Computed values

With PET-OMAD-S (machine-learned potential), we obtain for the (001) surface plane of silver antimony sulfide (AgSbS<sub>2</sub>) in P2/c (10.8 Å thick film) a surface energy per unit area of 0.2 J/m2. Calculations on the (001) surface plane of TiTa in P4/nmm (12.9 Å thick film) with EAM (force field) yield a surface energy per unit area of 1.2 J/m2.